DFT results

## gallium aluminum oxide (GaAlO₃) (R3c)
HSE06's gap, shifted by Allen-Heine-Cardona theory (r2SCAN) and a learned potential's expansion (of a structure that only it relaxed) results
renormalized bandgap at 300 K with phonons from r²SCAN: 5.13 eV